DFT results

crystal & symmetry & theory & magnetic moment per atom [μ_B/atom] \\
\hline
Sr$_4$PbFe$_3$O$_{12}$ & #204 & DFT (PBE) & 0.6 \\
Ge & #139 & DFT (r2SCAN) & 0.0 \\
TaCo$_2$B & #14 & DFT (r2SCAN) & 0.0 \\
ThAu$_2$Si$_2$ & #139 & DFT (r2SCAN) & 0.0 \\